Simulation summary

Task: estimate the DFT-PBEsol result for a (010) slab of δ-Ni2Si (slab thickness = 7.4 Å).
Answer: work function 5.04 eV
Experiment gives Ni2Si (Pnma) a work function of 4.9 eV.

Q: What does DFT (LDA) give for a (100) slab of monoclinic Ir3Ni2 (space group C2/m) (slab thickness = 3.8 Å)?
A: The work function is 5.42 eV.

Task: estimate the DFT (r2SCAN) result for a (110) slab of B2 TmZn (slab thickness = 4.9 Å).
Answer: work function 3.33 eV

Task: estimate the PBE+D3(BJ) result for a 2D sheet of rhombohedral TiSn2Se6 (space group R-3) (1 layer thick).
Answer: work function 5.87 eV

Task: estimate the DFT-PBEsol result for a (11-20) surface slab of MgBi (roughly 9 Å in thickness, outermost Mg sites occupied by Zn).
Answer: work function 3.98 eV

Q: What does LAK give for a (010) slab of monoclinic GeC5Si2 (space group Cm) (slab thickness = 7.5 Å)?
A: The work function is 4.98 eV.

Task: estimate the DFT (r2SCAN) result for a (10-10) slab of hexagonal Ta2ZrN3 (space group P-62m) (slab thickness = 9.2 Å).
Answer: work function 4.86 eV

Q: What does DFT-PBE give for a (101) surface slab of CaFe2P2 (roughly 7 Å in thickness, outermost P sites occupied by As)?
A: The work function is 4.59 eV.